Relaxed structures from a DFT study of these cases:
- a regular Si-Si bond with added 2 Cl near the interface of nitrided SiO2 on Si(001)
- a regular Si-Si bond near the interface of nitrided SiO2 on Si(001)

They can include metastable forms and reference structures, such as a clean host or a free molecule. Learned potentials proposed many of the starting structures, and made any amorphous part.

A periodic cell (Cl2H5N9O79Si169), relaxed in r2SCAN:
264
Lattice="12.1738 0 0 0 12.1738 0 0.1774 0.0424 29.7856" pbc="T T T"
O 0.745 5.773 0.125
O 4.861 9.852 0.181
O 7.215 2.591 0.301
Si 10.698 11.719 0.346
Si 1.613 0.285 0.372
Si 4.034 5.387 0.545
Si 8.764 3.045 0.56
O 1.285 3.417 0.644
Si 10.77 7.881 0.599
Si 6.359 10.365 0.62
Si 5.782 1.914 0.662
Si 8.487 7.006 0.737
Si 3.415 9.284 0.734
Si 0.075 6.338 1.554
Si 9.79 1.259 1.736
Si 1.411 2.21 1.742
Si 10.943 9.875 1.814
Si 4.854 3.667 1.891
Si 8.61 4.966 1.878
Si 3.757 7.29 1.871
Si 7.348 8.649 1.914
Si 6.102 0.04 2.001
Si 2.416 10.94 1.974
Si 11.643 1.842 3.093
Si 10.56 5.438 3.079
Si 1.838 6.754 3.116
Si 8.024 0.618 3.212
Si 3.08 2.971 3.239
Si 6.736 4.325 3.186
Si 5.554 7.918 3.24
Si 9.165 9.289 3.248
Si 0.592 10.302 3.246
Si 4.239 11.645 3.297
Si 9.856 7.325 4.432
Si 0.031 0.029 4.521
Si 7.375 2.477 4.521
Si 11.054 3.648 4.51
Si 2.427 4.881 4.473
Si 6.145 6.103 4.591
Si 1.249 8.503 4.577
Si 4.893 9.76 4.561
Si 3.699 1.252 4.678
Si 8.572 11.033 4.655
Si 1.834 0.627 5.936
Si 5.571 1.864 5.935
Si 9.204 3.081 5.872
Si 0.66 4.275 5.899
Si 4.265 5.485 5.866
Si 8.027 6.719 5.85
Si 11.597 7.917 5.905
Si 3.081 9.133 5.914
Si 6.714 10.384 5.929
Si 10.423 11.62 5.946
Si 8.595 4.904 7.243
Si 7.375 8.533 7.227
Si 6.13 0.029 7.295
Si 9.8 1.274 7.269
Si 1.258 2.468 7.281
Si 4.91 3.689 7.262
Si 12.211 6.096 7.257
Si 3.682 7.297 7.256
Si 11.013 9.758 7.26
Si 2.47 10.965 7.261
Si 7.979 0.635 8.614
Si 11.612 1.871 8.64
Si 3.091 3.067 8.633
Si 6.746 4.311 8.6
Si 10.399 5.508 8.624
Si 1.857 6.699 8.625
Si 5.537 7.91 8.576
Si 9.178 9.155 8.607
Si 0.664 10.351 8.618
Si 4.286 11.589 8.626
Si 7.357 2.467 9.943
Si 4.912 9.732 9.935
Si 0.059 0.014 9.956
Si 3.67 1.236 9.991
Si 11.019 3.702 9.988
Si 2.487 4.893 10.007
Si 6.134 6.123 9.982
Si 9.773 7.333 9.979
Si 1.251 8.528 9.976
Si 8.579 10.979 9.966
Si 5.527 1.849 11.287
Si 9.18 3.095 11.3
Si 7.951 6.727 11.349
Si 11.593 7.944 11.337
Si 3.092 9.119 11.308
Si 6.732 10.354 11.286
Si 10.425 11.567 11.306
Si 1.843 0.621 11.365
Si 0.665 4.275 11.372
Si 4.309 5.545 11.365
Si 9.845 1.258 12.591
Si 4.961 3.683 12.639
Si 6.098 12.174 12.62
Si 8.559 4.885 12.693
Si 12.23 6.131 12.686
Si 7.325 8.562 12.691
Si 10.984 9.761 12.718
Si 2.465 10.921 12.663
Si 1.246 2.441 12.758
Si 3.693 7.373 12.765
Si 8.001 0.624 13.832
Si 3.168 3.057 13.997
Si 10.412 5.498 14.014
Si 4.269 11.558 14.003
Si 11.549 1.821 14.116
Si 6.74 4.274 14.061
Si 1.835 6.725 14.101
Si 5.53 8.025 14.117
Si 9.139 9.158 14.064
Si 0.674 10.28 14.063
Si 3.726 1.215 15.342
Si 7.354 2.306 15.291
Si 2.507 4.842 15.345
Si 8.464 11.072 15.3
Si 6.133 6.141 15.422
Si 9.76 7.281 15.365
Si 12.243 12.073 15.417
Si 10.94 3.739 15.465
Si 4.935 9.891 15.523
Si 1.192 8.502 15.551
Si 5.713 1.254 16.591
Si 1.831 0.879 16.682
Si 8.945 3.247 16.745
Si 0.833 3.878 16.665
Si 4.161 5.849 16.69
Si 7.882 7.024 16.733
Si 6.57 11.218 16.708
Si 10.294 11.542 16.666
Si 11.392 8.043 16.849
Si 3.172 8.906 16.787
H 10.871 9.456 16.782
O 3.676 7.373 17.021
O 7.317 8.584 17.018
O 1.336 2.381 17.154
Cl 7.004 4.304 17.242
Cl 10.537 1.434 17.32
H 5.557 1.815 17.957
O 0.718 4.83 17.978
O 2.262 12.147 17.987
O 4.231 5.189 18.191
N 9.917 11.018 18.287
O 9.188 3.422 18.379
N 3.012 9.499 18.435
O 0.401 10.408 18.44
N 7.14 10.848 18.384
Si 7.052 9.134 18.536
Si 1.944 10.789 18.822
O 5.571 8.719 18.999
Si 8.403 6.717 19.064
Si 8.481 11.642 19.111
O 8.306 1.106 19.249
Si 11.201 7.434 19.267
Si 11.204 10.472 19.304
O 8.138 8.321 19.447
Si 0.859 5.196 19.543
Si 8.451 2.694 19.634
Si 4.077 8.734 19.594
Si 3.832 5.585 19.719
O 7.179 5.89 19.701
N 9.956 6.202 19.703
O 0.459 6.771 19.692
O 3.723 7.189 19.942
O 6.962 3.248 20.021
O 2.366 4.962 20.069
N 11.005 8.944 20.142
O 11.901 4.349 20.335
O 1.976 11.049 20.416
O 11.293 11.679 20.403
Si 6.57 4.715 20.615
O 4.963 4.902 20.664
O 8.722 11.185 20.657
Si 10.38 4.785 20.751
N 9.446 3.268 20.926
O 4.051 9.62 20.959
Si 10.066 11.652 21.471
Si 2.928 10.578 21.637
Si 10.746 8.957 21.863
O 7.334 4.944 22.027
O 9.855 0.863 22.189
O 10.49 5.335 22.294
O 9.437 8.133 22.312
O 3.495 11.938 22.298
Si 9.349 2.373 22.421
O 10.476 10.456 22.451
O 12.046 8.433 22.674
O 2.164 9.71 22.756
O 5.856 0.508 23.109
O 7.875 2.224 23.117
Si 7.031 5.637 23.447
O 10.411 2.994 23.451
O 5.432 5.532 23.506
Si 4.312 0.317 23.565
O 0.423 4.455 23.636
Si 10.989 4.493 23.59
O 7.406 7.208 23.582
Si 0.979 9.103 23.652
Si 8.727 8.134 23.779
Si 6.988 1.213 24.036
O 2.891 5.241 24.031
O 3.853 1.769 24.16
O 8.395 9.63 24.332
O 7.909 0.047 24.618
O 7.769 4.79 24.614
O 1.494 7.926 24.632
O 0.395 10.276 24.585
Si 1.57 4.641 24.742
Si 4.36 5.427 24.675
H 9.62 7.491 24.735
O 4.146 11.392 24.744
O 10.364 5.056 24.966
O 10.296 11.433 25.095
Si 8.742 10.973 25.181
O 6.174 1.939 25.276
Si 4.617 2.448 25.452
O 4.652 4.07 25.515
O 1.867 3.286 25.562
O 4.501 6.777 25.553
Si 8.971 4.639 25.692
Si 11.676 10.919 25.754
O 1.097 5.654 25.887
O 5.357 9.384 25.889
Si 0.923 7.231 25.98
Si 4.353 10.645 26.146
O 11.525 7.47 26.217
O 9.049 3.129 26.27
Si 5.268 7.864 26.482
O 0.367 12.062 26.494
O 2.974 9.994 26.718
O 8.381 10.735 26.735
O 6.753 7.361 26.788
N 3.756 2.029 26.905
O 8.719 5.633 26.921
O 11.271 9.893 26.93
Si 2.281 2.925 27.088
O 1.716 7.759 27.27
O 9.23 8.187 27.26
Si 10.826 8.408 27.327
O 4.852 11.737 27.253
O 10.791 1.468 27.482
Si 8.149 7.014 27.504
Si 9.392 2.25 27.594
Si 12.242 0.84 27.773
H 7.262 1.329 27.78
O 1.142 2.027 27.761
O 4.316 7.978 27.793
Si 2.876 8.741 27.752
N 8.228 1.034 27.858
Si 4.204 0.833 28.051
O 2.344 4.244 28.053
Si 8.442 11.538 28.139
O 9.546 3.299 28.84
O 11.358 8.084 28.804
O 9.858 11.319 28.918
O 2.943 0.396 28.973
O 5.341 1.473 29.008
O 7.288 10.846 29.034
O 7.905 6.834 29.077
H 5.114 5.627 29.166
O 2.556 9.204 29.252
N 0.21 0.099 29.352
Si 2.091 4.704 29.605

A periodic cell (Cl2H5N9O79Si169, charge +1, net moment 1 μB), relaxed in r2SCAN:
264
Lattice="12.1738 0 0 0 12.1738 0 0.1774 0.0424 29.7856" pbc="T T T"
O 0.747 5.765 0.13
O 4.854 9.838 0.174
O 7.212 2.581 0.306
Si 10.689 11.713 0.345
Si 1.602 0.277 0.373
Si 4.039 5.374 0.54
Si 8.76 3.04 0.555
O 1.297 3.409 0.644
Si 10.772 7.869 0.599
Si 6.352 10.355 0.612
Si 5.778 1.899 0.658
Si 8.491 6.984 0.73
Si 3.409 9.266 0.725
Si 0.079 6.329 1.558
Si 9.791 1.253 1.735
Si 1.415 2.201 1.742
Si 10.945 9.863 1.81
Si 4.856 3.654 1.889
Si 8.617 4.952 1.884
Si 3.764 7.276 1.869
Si 7.352 8.634 1.899
Si 6.104 0.026 2
Si 2.415 10.925 1.967
Si 11.648 1.831 3.093
Si 10.569 5.421 3.083
Si 1.849 6.739 3.116
Si 8.03 0.601 3.209
Si 3.087 2.958 3.24
Si 6.741 4.306 3.184
Si 5.564 7.901 3.233
Si 9.17 9.267 3.24
Si 0.597 10.286 3.244
Si 4.242 11.626 3.292
Si 9.867 7.307 4.433
Si 0.043 0.014 4.517
Si 7.387 2.46 4.519
Si 11.068 3.632 4.516
Si 2.441 4.868 4.476
Si 6.157 6.086 4.586
Si 1.262 8.488 4.576
Si 4.906 9.743 4.554
Si 8.586 11.012 4.648
Si 3.71 1.234 4.673
Si 8.038 6.696 5.848
Si 1.848 0.61 5.934
Si 5.585 1.842 5.929
Si 9.217 3.059 5.873
Si 0.678 4.258 5.902
Si 4.282 5.471 5.868
Si 11.614 7.895 5.905
Si 3.098 9.115 5.912
Si 6.732 10.359 5.92
Si 10.44 11.595 5.942
Si 8.614 4.884 7.244
Si 7.386 8.508 7.223
Si 9.818 1.249 7.266
Si 1.282 2.451 7.282
Si 4.931 3.668 7.254
Si 0.061 6.079 7.263
Si 3.705 7.284 7.261
Si 11.035 9.734 7.261
Si 2.493 10.948 7.256
Si 6.156 12.18 7.283
Si 7.999 0.605 8.612
Si 11.634 1.85 8.632
Si 3.122 3.045 8.633
Si 6.765 4.285 8.596
Si 10.422 5.487 8.626
Si 1.887 6.678 8.633
Si 5.555 7.897 8.592
Si 9.194 9.122 8.596
Si 0.694 10.325 8.616
Si 4.319 11.563 8.613
Si 7.388 2.443 9.938
Si 0.089 12.167 9.942
Si 3.727 1.209 9.977
Si 11.046 3.678 9.985
Si 2.526 4.869 10.012
Si 6.152 6.094 9.981
Si 9.798 7.312 9.979
Si 1.294 8.509 9.988
Si 4.931 9.726 9.955
Si 8.589 10.935 9.956
Si 1.902 0.576 11.326
Si 5.575 1.825 11.297
Si 9.207 3.072 11.299
Si 7.971 6.693 11.34
Si 11.626 7.931 11.329
Si 3.126 9.096 11.348
Si 6.753 10.336 11.311
Si 10.443 11.527 11.268
Si 0.698 4.244 11.363
Si 4.345 5.515 11.389
Si 9.866 1.207 12.552
Si 1.34 2.394 12.703
Si 5.015 3.65 12.662
Si 8.595 4.868 12.697
Si 0.09 6.11 12.662
Si 7.313 8.507 12.686
Si 11.014 9.753 12.704
Si 2.481 10.911 12.69
Si 6.151 12.169 12.659
Si 3.736 7.341 12.807
Si 8.062 0.654 13.89
Si 11.647 1.682 13.989
Si 3.222 3.017 13.999
Si 10.456 5.475 13.997
Si 9.138 9.145 13.99
Si 4.309 11.529 14.012
Si 6.793 4.266 14.101
Si 1.85 6.697 14.105
Si 0.667 10.296 14.102
Si 5.578 7.951 14.202
Si 11.209 3.599 15.223
Si 7.474 2.384 15.343
Si 2.601 4.83 15.325
Si 9.745 7.31 15.324
Si 8.439 11.011 15.283
Si 3.799 1.188 15.355
Si 6.189 6.038 15.534
Si 4.939 9.86 15.549
Si 12.231 12.096 15.492
Si 1.197 8.488 15.551
Si 5.8 1.291 16.611
Si 0.957 3.838 16.616
H 10.875 9.584 16.597
Si 10.308 11.195 16.632
Si 1.895 0.858 16.703
Si 6.565 11.202 16.724
Si 4.184 5.81 16.756
Si 7.929 7.013 16.775
Si 11.366 8.064 16.828
Si 3.162 8.874 16.805
Si 9.201 3.062 16.873
O 3.69 7.344 17.024
O 7.232 8.523 17.041
O 1.458 2.37 17.173
Cl 10.061 4.976 17.23
Cl 10.638 1.798 17.766
O 0.778 4.817 17.903
H 5.597 1.86 17.969
O 2.269 12.12 18.011
O 8.207 3.281 18.165
O 4.181 5.165 18.26
N 9.893 11.074 18.301
N 2.938 9.471 18.439
O 0.343 10.428 18.444
N 7.105 10.791 18.391
Si 6.95 9.086 18.554
Si 1.899 10.773 18.837
O 5.462 8.689 18.984
Si 8.3 6.68 19.099
Si 8.418 11.602 19.141
Si 11.093 7.47 19.312
Si 11.169 10.511 19.346
O 8.143 1.029 19.367
Si 0.772 5.179 19.477
O 7.108 5.678 19.532
O 7.971 8.256 19.518
Si 8.103 2.643 19.642
O 0.353 6.755 19.611
Si 3.986 8.726 19.616
Si 3.721 5.595 19.767
N 9.845 6.274 19.792
O 3.586 7.198 19.958
O 2.252 4.965 20.088
O 6.674 3.156 20.24
O 11.764 4.331 20.19
N 10.947 8.979 20.169
O 1.917 11.025 20.43
O 11.255 11.712 20.435
Si 6.443 4.716 20.659
Si 10.274 4.785 20.705
O 8.711 11.08 20.653
N 9.274 3.293 20.787
O 4.856 4.997 20.754
O 4.006 9.627 20.964
Si 10.007 11.65 21.483
Si 2.884 10.58 21.656
Si 10.7 8.98 21.907
O 7.302 5.101 21.981
O 9.706 0.88 22.109
O 10.475 5.302 22.242
Si 9.235 2.401 22.324
O 3.456 11.942 22.301
O 9.393 8.156 22.351
O 10.451 10.486 22.485
O 12.012 8.445 22.681
O 2.135 9.702 22.77
O 5.826 0.485 23.122
O 7.783 2.274 23.066
O 10.349 2.98 23.323
Si 10.971 4.452 23.534
O 5.406 5.512 23.516
Si 6.997 5.686 23.455
Si 4.279 0.305 23.576
O 0.404 4.39 23.6
O 7.342 7.259 23.631
Si 0.95 9.099 23.67
Si 8.673 8.174 23.816
Si 6.954 1.237 24.02
O 2.857 5.239 24.037
O 3.826 1.76 24.167
O 8.358 9.683 24.332
O 7.929 0.112 24.595
O 7.767 4.807 24.574
O 1.461 7.913 24.635
O 0.371 10.275 24.599
Si 1.532 4.617 24.727
Si 4.326 5.421 24.682
O 4.102 11.372 24.745
H 9.562 7.525 24.773
O 10.359 5.016 24.913
O 10.288 11.456 25.105
Si 8.727 11.022 25.181
O 6.149 1.954 25.268
Si 4.589 2.447 25.457
O 4.613 4.068 25.524
O 4.487 6.775 25.548
O 1.844 3.275 25.563
Si 8.965 4.643 25.66
Si 11.661 10.929 25.768
O 1.017 5.631 25.852
O 5.336 9.375 25.894
Si 0.885 7.21 25.978
Si 4.322 10.628 26.149
O 11.492 7.481 26.22
O 9.031 3.139 26.258
Si 5.254 7.855 26.486
O 0.36 12.069 26.502
O 2.947 9.966 26.721
O 8.356 10.769 26.727
O 6.74 7.355 26.8
N 3.738 2.025 26.912
O 8.737 5.662 26.871
O 11.251 9.905 26.943
Si 2.264 2.926 27.091
O 4.823 11.726 27.247
O 1.705 7.713 27.263
O 9.208 8.209 27.291
Si 10.807 8.419 27.338
O 10.778 1.477 27.48
Si 8.145 7.012 27.501
Si 9.379 2.263 27.587
Si 12.228 0.847 27.779
H 7.249 1.346 27.784
O 1.128 2.034 27.777
O 4.3 7.957 27.797
Si 2.853 8.707 27.751
N 8.215 1.051 27.861
O 2.331 4.252 28.044
Si 4.189 0.825 28.051
Si 8.426 11.554 28.14
O 9.532 3.311 28.833
O 11.359 8.08 28.805
O 9.841 11.327 28.92
O 2.931 0.388 28.975
O 5.334 1.457 29.006
O 7.273 10.852 29.029
O 7.917 6.782 29.071
H 5.126 5.613 29.166
O 2.539 9.171 29.254
N 0.197 0.098 29.355
Si 2.093 4.699 29.602

A periodic cell (Cl2H5N9O79Si169, charge +2), relaxed in r2SCAN:
264
Lattice="12.1738 0 0 0 12.1738 0 0.1774 0.0424 29.7856" pbc="T T T"
O 0.752 5.778 0.129
O 4.859 9.854 0.177
O 7.219 2.593 0.301
Si 10.697 11.723 0.346
Si 1.606 0.286 0.37
Si 8.767 3.051 0.548
Si 4.044 5.391 0.533
O 1.301 3.423 0.641
Si 10.779 7.885 0.603
Si 6.357 10.369 0.612
Si 5.785 1.912 0.653
Si 8.499 6.995 0.73
Si 3.414 9.28 0.725
Si 0.086 6.343 1.555
Si 9.796 1.266 1.732
Si 1.419 2.215 1.736
Si 10.948 9.878 1.816
Si 4.862 3.67 1.88
Si 8.624 4.963 1.882
Si 3.768 7.29 1.866
Si 7.356 8.647 1.895
Si 6.108 0.041 1.999
Si 2.418 10.938 1.967
Si 11.651 1.847 3.088
Si 10.574 5.438 3.082
Si 1.853 6.755 3.114
Si 8.034 0.617 3.206
Si 3.092 2.975 3.23
Si 6.745 4.321 3.178
Si 5.568 7.917 3.23
Si 9.169 9.284 3.242
Si 0.601 10.301 3.245
Si 4.244 11.642 3.288
Si 9.868 7.325 4.431
Si 0.044 0.032 4.513
Si 7.39 2.476 4.513
Si 11.071 3.648 4.512
Si 2.444 4.883 4.468
Si 6.161 6.102 4.581
Si 1.264 8.504 4.575
Si 4.907 9.759 4.551
Si 8.583 11.031 4.649
Si 3.714 1.255 4.664
Si 8.04 6.716 5.846
Si 1.851 0.635 5.922
Si 5.588 1.859 5.923
Si 9.219 3.078 5.868
Si 0.681 4.276 5.896
Si 4.284 5.486 5.859
Si 11.614 7.915 5.903
Si 3.099 9.134 5.909
Si 6.726 10.381 5.923
Si 10.439 11.615 5.937
Si 4.933 3.684 7.246
Si 8.614 4.902 7.238
Si 7.385 8.529 7.221
Si 2.495 10.977 7.243
Si 6.146 0.028 7.288
Si 9.817 1.268 7.261
Si 1.283 2.47 7.275
Si 0.062 6.097 7.256
Si 3.707 7.299 7.252
Si 11.035 9.757 7.258
Si 7.998 0.623 8.606
Si 11.633 1.871 8.625
Si 3.123 3.061 8.623
Si 6.764 4.302 8.589
Si 10.423 5.507 8.618
Si 1.887 6.699 8.621
Si 5.554 7.913 8.585
Si 9.193 9.146 8.595
Si 0.697 10.366 8.601
Si 4.304 11.589 8.622
Si 0.081 0.022 9.945
Si 7.379 2.458 9.929
Si 4.926 9.742 9.945
Si 3.702 1.236 9.993
Si 11.044 3.698 9.978
Si 2.532 4.886 9.996
Si 6.153 6.109 9.975
Si 9.8 7.333 9.971
Si 1.307 8.551 9.954
Si 8.587 10.96 9.958
Si 5.57 1.833 11.29
Si 9.2 3.09 11.286
Si 0.701 4.273 11.343
Si 7.974 6.708 11.335
Si 11.639 7.997 11.284
Si 3.121 9.121 11.338
Si 6.748 10.345 11.298
Si 10.439 11.56 11.277
Si 1.869 0.612 11.359
Si 4.344 5.533 11.379
Si 9.834 1.238 12.562
Si 5.004 3.658 12.646
Si 0.151 6.19 12.584
Si 6.126 12.165 12.646
Si 1.294 2.45 12.75
Si 8.6 4.875 12.691
Si 7.319 8.521 12.678
Si 11.015 9.782 12.702
Si 2.469 10.928 12.69
Si 3.743 7.364 12.793
Si 8.037 0.612 13.879
Si 10.506 5.594 13.873
Si 3.224 3.024 14.008
Si 9.14 9.163 13.985
Si 4.296 11.528 14.017
Si 11.565 1.718 14.062
Si 6.779 4.276 14.087
Si 1.87 6.724 14.101
Si 0.663 10.315 14.105
Si 5.583 7.965 14.183
Si 11.44 3.814 15.091
Si 7.329 2.319 15.292
Si 2.679 4.865 15.323
Si 9.779 7.336 15.306
Si 8.429 11 15.308
Si 3.748 1.174 15.365
Si 6.199 6.053 15.506
Si 4.937 9.853 15.544
Si 12.204 12.095 15.516
Si 1.207 8.507 15.555
Si 5.724 1.231 16.642
Si 1.063 3.891 16.625
H 10.868 9.559 16.628
Si 1.854 0.864 16.726
Si 7.95 6.977 16.729
Si 10.295 11.162 16.661
Cl 9.934 4.621 16.769
Si 4.233 5.84 16.767
Si 11.395 8.045 16.837
Si 3.17 8.886 16.811
Si 6.556 11.161 16.754
Si 8.836 2.84 16.975
O 3.7 7.357 17.032
O 7.26 8.48 17.04
O 1.414 2.387 17.188
Cl 10.477 1.729 17.58
O 0.699 4.853 17.879
H 5.577 1.859 17.981
O 2.229 12.126 18.031
O 8.096 3.3 18.313
O 4.219 5.176 18.259
N 9.886 11.039 18.33
N 2.958 9.484 18.442
N 7.106 10.734 18.414
O 0.342 10.389 18.468
Si 6.964 9.02 18.56
Si 1.894 10.764 18.857
O 5.474 8.63 18.991
Si 8.301 6.576 19.057
Si 8.408 11.555 19.176
Si 11.091 7.411 19.304
O 8.112 0.993 19.383
Si 11.163 10.457 19.368
Si 0.764 5.145 19.477
O 7.1 5.598 19.515
O 7.993 8.154 19.487
Si 3.993 8.715 19.62
N 9.863 6.142 19.68
O 0.343 6.712 19.661
Si 8.044 2.587 19.775
Si 3.722 5.594 19.762
O 2.261 4.92 20.032
O 3.553 7.193 19.952
O 11.777 4.245 20.165
N 10.928 8.915 20.173
O 6.633 3.113 20.382
O 1.925 11.01 20.446
O 11.251 11.659 20.455
Si 6.428 4.707 20.703
Si 10.289 4.706 20.687
O 8.703 11.051 20.688
N 9.278 3.228 20.825
O 4.845 5.008 20.767
O 4.025 9.621 20.961
Si 10.012 11.601 21.517
Si 2.906 10.572 21.669
Si 10.718 8.924 21.923
O 7.315 5.14 21.984
O 9.724 0.831 22.151
O 10.499 5.264 22.203
O 3.48 11.938 22.298
Si 9.273 2.356 22.38
O 9.42 8.094 22.38
O 10.457 10.427 22.499
O 12.054 8.421 22.672
O 2.166 9.69 22.782
O 5.841 0.496 23.125
O 7.819 2.262 23.107
O 10.408 2.956 23.333
Si 10.996 4.448 23.524
O 5.413 5.51 23.516
Si 7.002 5.698 23.471
Si 4.294 0.308 23.579
O 0.426 4.409 23.59
O 7.34 7.269 23.655
Si 0.973 9.091 23.678
Si 8.685 8.161 23.844
Si 6.962 1.228 24.047
O 2.869 5.249 24.043
O 3.838 1.762 24.168
O 8.384 9.678 24.333
O 7.929 0.095 24.612
O 7.772 4.808 24.579
O 0.377 10.274 24.586
Si 1.545 4.624 24.731
Si 4.337 5.425 24.69
O 1.476 7.912 24.651
O 4.118 11.371 24.743
H 9.56 7.513 24.811
O 10.361 5.026 24.883
O 10.301 11.46 25.098
Si 8.744 11.015 25.191
O 6.155 1.95 25.285
Si 4.594 2.449 25.463
O 4.625 4.069 25.526
O 1.852 3.277 25.56
O 4.505 6.779 25.553
Si 8.979 4.649 25.657
Si 11.675 10.933 25.761
O 1.019 5.629 25.857
O 5.353 9.38 25.898
Si 0.896 7.208 25.993
Si 4.333 10.629 26.149
O 9.054 3.145 26.25
O 11.504 7.482 26.233
Si 5.271 7.86 26.492
O 0.374 12.073 26.494
O 2.958 9.962 26.715
O 8.377 10.762 26.736
O 6.757 7.358 26.801
N 3.74 2.029 26.913
O 8.761 5.67 26.866
O 11.264 9.911 26.936
Si 2.268 2.931 27.091
O 4.827 11.73 27.248
O 1.722 7.705 27.275
O 9.222 8.216 27.302
Si 10.82 8.429 27.345
O 10.786 1.475 27.475
Si 8.161 7.016 27.503
Si 9.391 2.266 27.582
Si 12.237 0.849 27.774
H 7.258 1.351 27.78
O 1.133 2.04 27.777
O 4.317 7.964 27.802
Si 2.867 8.71 27.753
N 8.224 1.056 27.852
O 2.335 4.26 28.041
Si 4.194 0.829 28.052
Si 8.436 11.56 28.142
O 9.542 3.316 28.828
O 11.375 8.106 28.814
O 9.848 11.332 28.925
O 2.938 0.393 28.977
O 5.341 1.464 29.004
O 7.278 10.866 29.03
O 7.93 6.78 29.071
H 5.133 5.633 29.162
O 2.549 9.183 29.252
N 0.204 0.103 29.352
Si 2.097 4.712 29.596
